Simulation summary

formula	symmetry	system	method	separation of the neighboring tantalum atoms pulled apart most under tensile loading to 0% strain [Å]	separation of the neighboring tantalum atoms pulled apart most under tensile loading to 1.2% strain [Å]	separation of the neighboring tantalum atoms pulled apart most under tensile loading to 3% strain [Å]	separation of the neighboring tantalum atoms pulled apart most under tensile loading to 6% strain [Å]	separation of the neighboring tantalum atoms pulled apart most under tensile loading to 9% strain [Å]	separation of the neighboring tantalum atoms pulled apart most under tensile loading to 12% strain [Å]
cubic tantalum	Im-3m, cubic	in uniaxial strain normal to (100), lateral lattice held	r²SCAN	3.303	3.343	3.402	3.501	3.600	3.699